{"formula": "HfFe4Au", "sg": "F-43m", "xc": "r²SCAN", "field gradient Vzz (Hf) [×10²¹ V/m²]": 0.00, "field gradient Vzz (Fe) [×10²¹ V/m²]": -6.50, "field gradient's asymmetry (Fe)": 0.00, "field gradient Vzz (Au) [×10²¹ V/m²]": 0.00}
{"formula": "C17H17NO2S", "sg": "P21", "xc": "r²SCAN+rVV10", "field gradient Vzz (N) [×10²¹ V/m²]": -7.43, "field gradient's asymmetry (N)": 0.32, "quadrupole coupling size (N) [MHz]": 3.67, "highest NQR line (N) [MHz]": 3.04, "field gradient Vzz (S) [×10²¹ V/m²]": -26.6, "field gradient's asymmetry (S)": 0.61}
{"formula": "SrCaSn2", "sg": "Pmc2_1", "xc": "r²SCAN", "field gradient Vzz (Sr) [×10²¹ V/m²]": 2.87, "field gradient's asymmetry (Sr)": 0.38, "quadrupole coupling size (Sr) [MHz]": 21.2, "highest NQR line (Sr) [MHz]": 3.49, "field gradient Vzz (Ca) [×10²¹ V/m²]": 1.09, "field gradient's asymmetry (Ca)": 0.32}
{"formula": "Cs3Cr2SnCl9", "sg": "C2", "xc": "r²SCAN+U+rVV10", "field gradient Vzz (Cr) [×10²¹ V/m²]": -4.83, "field gradient's asymmetry (Cr)": 0.46, "quadrupole coupling size (Cr) [MHz]": 17.5, "highest NQR line (Cr) [MHz]": 9.07, "field gradient Vzz (Sn) [×10²¹ V/m²]": 6.70, "field gradient's asymmetry (Sn)": 0.92}
{"formula": "ScZn2Si2", "sg": "C2/m", "xc": "r²SCAN", "field gradient Vzz (Sc) [×10²¹ V/m²]": 3.63, "field gradient's asymmetry (Sc)": 0.31, "quadrupole coupling size (Sc) [MHz]": 19.3, "highest NQR line (Sc) [MHz]": 4.10, "field gradient Vzz (Zn) [×10²¹ V/m²]": 5.62, "field gradient's asymmetry (Zn)": 0.39}
{"formula": "KNF6", "sg": "R-3m", "xc": "r²SCAN", "field gradient Vzz (K) [×10²¹ V/m²]": 0.97, "field gradient's asymmetry (K)": 0.00, "quadrupole coupling size (K) [MHz]": 1.42, "highest NQR line (K) [MHz]": 0.709, "field gradient Vzz (N) [×10²¹ V/m²]": -0.035, "field gradient's asymmetry (N)": 0.00}
{"formula": "AgGa2O2(PO4)", "sg": "C2/c", "xc": "r²SCAN", "field gradient Vzz (P) [×10²¹ V/m²]": 0.21, "field gradient's asymmetry (P)": 0.31}
{"formula": "CaRh2Ga2", "sg": "P4/nmm", "xc": "r²SCAN", "field gradient Vzz (Ca) [×10²¹ V/m²]": -0.10, "field gradient's asymmetry (Ca)": 0.00, "quadrupole coupling size (Ca) [MHz]": 0.099, "highest NQR line (Ca) [MHz]": 0.021}